Compound & Theory & Remark & Increase in stack thickness [Å] & Formation energy E$_f$ per cation (crystalline oxide reference) [eV] \\
\hline
a-SiO$_2$/largely crystalline HfO$_2$ with a layer of (Ca,Po)O$_x$, Ca:Po = 50:50 & r²SCAN & a learned potential made the glass & 2.600 & -0.422 \\
amorphous SiO2/largely crystalline HfO2 with an oxide layer of 75% Po and 25% In & r²SCAN & a learned potential made the glass & 2.974 & 0.042 \\
SiO$_2$(amorphous)/HfO$_2$(largely crystalline) with a layer of WO_x & r²SCAN & a learned potential made the glass & 4.416 & 0.203 \\
a-SiO$_2$/largely crystalline HfO$_2$ with a layer of (Ba,Po)O$_x$, Ba:Po = 75:25 & r²SCAN & a learned potential made the glass & 3.170 & -1.190 \\
a-SiO$_2$/largely crystalline HfO$_2$ with a layer of (Cs,Pb)O$_x$, Cs:Pb = 75:25 & r²SCAN & a learned potential made the glass & 3.715 & -1.425 \\